Computed values

Compound, Space group, Functional, Result
Sn2 W1, "P6222, No. 180", HSEsol, theoretical lowest direct bandgap 0.796 eV
N2 Ti1 V1, "P4/mmm, No. 123", GGA-PBEsol, D(E) averaged from about 0.2 eV below to about 0.2 eV above EF 0.629 states/eV per atom; Fermi-surface average of vF 5.179 10⁵ m/s